With r2SCAN+U+rVV10, we obtain for a MnAl2O4 spinel(1 0 0) slab (remark: may be polar) a surface energy of 2.15 J/m². With r2SCAN+rVV10, we obtain for a Ga2SeS2(3 1 0) slab in I41md, #109 (remark: may be polar) a surface energy of 0.61 J/m².